Computed values

Q: What does TASK on r2SCAN geometries give for Nb-doped SnO₂ (P42/mnm, 2.08% of Sn sites substituted, 5.7×10²⁰ cm⁻³) (regularly spaced neutral dopants, constrained to the pristine r2SCAN cell, no SO coupling) (remark: not checked against measurements; dopant states pin the Fermi level, so the carrier count is an estimate)?
A: The mean energy of the third-lowest Nb d level in the conduction band (above the valence band edge) is 4.24 eV, the bottom of the third-lowest Nb d level in the conduction band (above the valence band edge) is 4.07 eV, the top of the third-lowest Nb d level in the conduction band (above the valence band edge) is 4.34 eV, the filling of the third-lowest Nb d level in the conduction band is 0.0 % and the share on Nb of the third-lowest Nb d level in the conduction band is 70 %.